Calculated properties

rev-vdW-DF2//r2SCAN+rVV10 run on chlorinated monoclinic HfO2(-111), with 9.2 Cl per nm², reaction Hf* + Cl* + CH4(g) → Hf(CH3)* + HCl(g) at a top Hf atom (originally bonded to 4 O and 3 Cl), 1.31 nm² cell (remark: not checked against measurements; includes the strain of a crowded layer; may include a rearrangement of the surface) finished: reaction energy of ligand uptake = 1.50 eV
ωB97M-V//r2SCAN+rVV10 run on amorphous Al2O3 with 7.2 F per nm², reaction Al(OCH3)2* + F* + CH3OH(g) → Al(OCH3)3* + HF(g) at a top Al atom (originally bonded to 2 O and 2 F), 1.11 nm² cell (remark: not checked against measurements; a state may be metastable; one patch of a glass that a learned potential made; the surface is metastable, as it has a lower form) finished: reaction energy of ligand uptake = 0.80 eV
HSE06-D3(BJ)//r2SCAN+rVV10 run on α-AlF3(01-12) with a single AlF3 ad-unit, reaction Al(HCOO)2* + F* + HCOOH(g) → Al(HCOO)3* + HF(g) at the added Al atom (originally bonded to 5 F), cell area 1.92 nm² (remark: not checked against measurements; a state may be metastable) finished: reaction energy of ligand uptake = 0.32 eV